Calculated properties

When monoclinic Ba2GaSiP in P21/m is calculated with r2SCAN+rVV10, the volume per atom is 31.7 A^3/atom.
We ran r2SCAN on CuHf2S4 in Fd-3m and found that its ΔEf is -1.51 eV/atom.
When Ca2Co2RhIr2B4 in Fmmm is calculated with r2SCAN, the Co–B nearest-neighbor distance is 1.99 Å, the Ir–B nearest-neighbor distance is 2.16 Å, the Rh–B nearest-neighbor distance is 2.19 Å and the Ca–B nearest-neighbor distance is 2.84 Å.
When monoclinic LaAg2BiS4 in P2/m is calculated with r2SCAN, the energy separation ΔE to the next valence band is 0.39 eV.
When monoclinic SrNi2BiSb in P21/m is calculated with r2SCAN, the plasma energy ħω_p is 3.53 eV, the root-mean-square Fermi velocity is 4.31 ×10⁵ m/s, the product of resistivity and mean free path is 18.6 ×10⁻¹⁶ Ω m², the lowest plasma frequency ωp is 2.16 eV, the largest principal plasma frequency is 4.06 eV and the ρλ product along the best axis is 14.2 ×10⁻¹⁶ Ω m².
We ran r2SCAN on rhombohedral LaRh4Se8 in R-3m and found that its unscreened Drude plasma frequency ħω_p is 1.35 eV, its smallest principal value of unscreened ħω_p is 1.04 eV, its energy of the lowest-lying plasmon is 18.57 eV, its total solar absorptance of an opaque surface is 61 %, its light transmittance τv of a 10 nm layer is 27 % and its hyperbolic bandwidth is 0.00 eV.
We ran r2SCAN on tetragonal Ca5Ge3O in I4/mcm and found that its volume per atom is 24.5 A^3/atom.
We ran r2SCAN on trigonal AlSb2O6 in P321 and found that its interband imaginary permittivity ε″ at 0.5 eV is 11, its interband imaginary permittivity ε″ at 0.75 eV is 1.8, its interband imaginary permittivity ε″ at 1 eV is 0.28, its interband imaginary permittivity ε″ at 1.25 eV is 0.08, its interband imaginary permittivity ε″ at 1.5 eV is 0.04 and its interband imaginary permittivity ε″ at 2 eV is 0.46.
When hexagonal Y6IrSn2 in P-62m is calculated with r2SCAN, the ΔEf is -0.73 eV/atom.
We ran r2SCAN on orthorhombic Ag2SO4 in Fddd and found that its S–O nearest-neighbor distance is 1.49 Å and its Ag–O nearest-neighbor distance is 2.36 Å.
When hexagonal LaPt6B2 in P6/mmm is calculated with r2SCAN, the L* value is 76, the a* (CIELAB colour) is -2, the CIE b* is -5 and the CIELAB chroma is 5.
When K2Hg2Br5 in C2/m is calculated with r2SCAN+rVV10, the light transmittance τv of a 10 nm layer is 96 %, the hyperbolic bandwidth is 1.03 eV and the average interband ε₂ between 800 and 2500 nm is 4.5.